r2SCAN+SOC gives the (010) surface plane of LuMoO4Cl (space group P-1, No. 2) (thickness t = 11.9 Å) a conduction band minimum below the vacuum level of 5.19 eV.
DFT (PBEsol) predicts that the (001) surface plane of SrSnF6 (space group Fm-3m, No. 225) (thickness t = 13.1 Å) has a theoretical smallest direct gap of 5.136 eV.